Computed values

monoclinic IrH2Cl6 (C2/c, monoclinic) by r2SCAN+rVV10 => unsigned on-site spin magnetic moment (Ir, w/ SOC) 0.27 Bohr magnetons
Mg2IrB6 (Pbam) by r²SCAN => main component V_zz of the EFG tensor at Ir 4.58 ×10²¹ V/m², η_Q(Ir) 0.51, Ir NQCC (absolute value) 90.4 MHz, highest zero-field quadrupole resonance frequency of the Ir nuclei 47.1 MHz
BaCuScTe2Se (Cmcm), Zr on Sc's site by HSE06 (remark: further charges may be stable) => E(+1/0) - E_VBM 0.75 eV, E_CBM - E(+1/0) 0.27 eV
hexagonal Ta3TiS6 (P6_322, hexagonal) by r²SCAN => mean Bader basin volume V_Bader of Ti 10.1 Å³, mean Bader basin volume V_Bader of Ta 13.3 Å³, mean Bader basin volume V_Bader of S 21.8 Å³
BaSbI (Cmcm), 121Sb Mössbauer spectrum by r2SCAN+rVV10 => η_Q(Sb) 0.03
monoclinic ScYGe2O7 (C2, monoclinic) by r²SCAN => one-dimensional rms displacement of Y atoms at 0 K 0.038 Å, one-dimensional rms displacement of Sc atoms at 0 K 0.041 Å, one-dimensional rms displacement of Ge atoms at 0 K 0.035 Å, one-dimensional rms displacement of O atoms at 0 K 0.059 Å
rhombohedral Sr6YRhB6O18 (R-3, rhombohedral), neutral yttrium vacancy, Y-rich by r²SCAN (remark: ends as Sr on Y's site beside a vacancy of Sr) => E_f 12.0 eV
tetragonal GdNaO2 (I4_1/amd, tetragonal) by r2SCAN + SOC => magnetic anisotropy constant K -0.69 MJ/m³, MAE -0.25 meV per magnetic atom